Simulation summary

Ta2Co2AlSb (I-42d), (110) surface, 4.1 Å film
functional: r²SCAN
workfunction: 4.32 eV

cubic AlMgPdPt (No. 216), (110) surface, 4.4 Å thick film
functional: HSE
workfunction: 4.20 eV

AuCa4Pt, (001)-oriented film, ~11 Å thick, indexed on the ordered crystal's axes
functional: GGA-PBEsol
workfunction: 2.96 eV

cubic BiIrSc (No. 216), (110) surface, 9.0 Å thick film
functional: r²SCAN
workfunction: 3.93 eV

monoclinic CrNi3Pt (No. 12), (100) surface, 6.3 Å thick film
functional: HSE
workfunction: 4.49 eV

Ni2CuAl (I4/mmm), (100) surface, 9.3 Å film
functional: GGA-PBEsol
workfunction: 4.74 eV

cubic AlCuRhSc (No. 216), (110) surface, 10.9 Å thick film
functional: HSE
workfunction: 3.94 eV

rhombohedral La2RuSi (No. 160), (11-20) surface, 8.4 Å thick film
functional: r²SCAN
workfunction: 3.04 eV

CrGa2Sb2 (Ibam), (010) surface, 11.7 Å film
functional: TASK
remark: doubtful
workfunction: 4.31 eV

rhombohedral Te8Ti3Zr (No. 166), two-dimensional crystal, layer count 1
functional: mTASK
remark: doubtful
workfunction: 4.55 eV

L21 Au2InY, (110) surface, 4.9 Å thick film
functional: r²SCAN
workfunction: 3.99 eV

tetragonal CaIrP (No. 109), (110) surface, 11.7 Å thick film
functional: vdW-DF2
workfunction: 4.03 eV

trigonal Au2CuNi3Sn6 (No. 164), (10-10) surface, 10.6 Å thick film
functional: r²SCAN
workfunction: 4.49 eV

Ca2Cu2Ga, (100) film, about 8 Å thick, with Cd for the outermost Ca
functional: r²SCAN
workfunction: 4.43 eV

tetragonal Ag2AlY3 (No. 123), (110) surface, 10.1 Å thick film
functional: SOGGA
workfunction: 3.41 eV

tetragonal RhSnSr (No. 129), (100) surface, 9.0 Å thick film
functional: MS-PBEl
workfunction: 2.97 eV